First-principles data

## HfZr4Ag [P4/mmm]
LDA+SOC results
density of electronic states g(E) within roughly 0.2 eV on either side of the Fermi level: 1.144 states/eV per atom

## MoV₄ [#2]
SG4 results
atomic volume: 13.5 A^3/atom

## NaTl₄Br₃I₂ [#12]
DFT-HSE06 results
remark: doubtful
direction-averaged hole mass mh (harmonic mean): 1.235 m₀

## gallium(III) oxide (Ga₂O₃) [#62]
DFT (LDA) results
remark: doubtful: the cells may differ in a second way, such as a distortion that only some of them made, so their differences needn't come from the stated change
calculated bandgap: 1.45 eV
observed: Ga2O3 (β, C2/m): band gap = 4.8 eV (298 K)

## copper indium diselenide (CuInSe₂) [#121]
r2SCAN+D4 results
heat of formation: -0.45 eV/atom
observed: CuInSe2 (I-42d): formation enthalpy = -200 kJ/mol

## KBaBi [F-43m]
r2SCAN+D4 results
mean electronic dielectric constant ε∞: 6.053
orientationally averaged refractive index in the long-wavelength limit: 2.460
birefringence (ne − no): 0.000

## GdScO2 [R-3m]
DFT-PBEsol results
Voigt–Reuss–Hill shear modulus: 52.07 GPa
Young's modulus (Voigt–Reuss–Hill average): 136.3 GPa
C11: 173.1 GPa
C12: 66.24 GPa
C13: 88.99 GPa
C33: 263.8 GPa

## AgCu₂SbTe₄ [#121], under an applied pressure of 2 GPa
DFT-HSE06 results
atomic volume: 28.6 A^3/atom